Computed values

- GaAl4N2P3 in I-4m2: DFT-r2SCAN (remark: without LO-TO splitting) highest zone-center phonon frequency 615 cm-1